| Compound | Symmetry | Theory | Calculated energy gap [eV] |
|---|---|---|---|
| rhombohedral Mg2InSbTe2 | R3m | G0W0 with spin-orbit coupling | 1.3 |